Calculated properties

WC predicts that Hf_Nb (site 2 of 2) in ZrNb3C4 (space group No. 166) (on 1 of 12 sublattice sites) has a DOS within ~0.4 eV of E_F of 0.334 states/eV per atom.
PBEsol predicts that neutral Vac_Cr in TiCrC2 (space group No. 166) (28-site supercell) has a DOS within ~0.4 eV of E_F of 0.492 states/eV per atom.
PBEsol gives neutral Vac_Be in BeGeAs2 (space group No. 156) (36-site supercell) a DOS within ~0.4 eV of E_F of 0.138 states/eV per atom.
PBE+D3(BJ) predicts that neutral P_Nb (next to 6 P) in NbPBr (space group No. 187) (-0.75% biaxial strain in the (0001) plane, 24-atom supercell) has a DOS within ~0.4 eV of E_F of 0.519 states/eV per atom.
r2SCAN+D3(BJ)-ATM predicts that a neutral P-on-Y antisite (site 3 of 3) in Y3Sc2InP6 (space group P3m1) (48-atom cell) has a DOS within ~0.4 eV of E_F of 0.164 states/eV per atom.
LDA predicts that neutral Si_i in Y2Sc2Si3 (space group No. 187) (28-site supercell) has a DOS within ~0.4 eV of E_F of 0.618 states/eV per atom.
LDA gives neutral C_i in C11b MoSi2 (27-site supercell) a DOS within ~0.4 eV of E_F of 0.180 states/eV per atom.
r²SCAN gives Zn_Pd (9-fold site) in YPdAl (space group No. 157) (on 1 of 9 sublattice sites) a DOS within ~0.4 eV of E_F of 0.617 states/eV per atom.
LAK predicts that Sb_Si (site 3 of 3) in VSi5C6 (space group No. 115) (doped with 10% antimony) has a DOS within ~0.4 eV of E_F of 0.168 states/eV per atom, a spin polarization P close to the Fermi level of 65.11 %, a net magnetic moment of the simulation cell (spin only) of 2.687 Bohr magnetons and a maximum spin magnetic moment on a single atom of 1.186 Bohr magnetons.
r²SCAN gives AuCo3Sn4 (space group No. 10) a DOS within ~0.4 eV of E_F of 0.677 states/eV per atom.
LDA predicts that Au substituting for Ni in C15 HfNi2 (space group Fd-3m) (1 in 16) has a DOS within ~0.4 eV of E_F of 0.805 states/eV per atom.
PBEsol predicts that Sn3Ge5 (space group No. 215) has a DOS within ~0.4 eV of E_F of 0.080 states/eV per atom, a G_VRH of 32.16 GPa, an E_VRH of 80.82 GPa, a ΔE_mix vs. Fd-3m Sn and Fd-3m Ge of 37.12 meV/atom, a Poisson's ratio (Voigt–Reuss–Hill average) of 0.256 and an estimated Vickers hardness (empirical correlation) of 4.857 GPa.
PBEsol predicts that LaNi2Si (space group No. 166) has a DOS within ~0.4 eV of E_F of 0.734 states/eV per atom.
PBEsol predicts that InAlAsSb (space group R3m) has a DOS within ~0.4 eV of E_F of 0.421 states/eV per atom.
GFN1-xTB (tight binding) gives Mo6SnS8 (space group No. 148) a DOS within ~0.4 eV of E_F of 0.603 states/eV per atom.
WC predicts that neutral Vac_P (next to 3 Mo and 3 Ta) in TaWMoP3 (space group No. 156) (24-site supercell) has a DOS within ~0.4 eV of E_F of 0.515 states/eV per atom.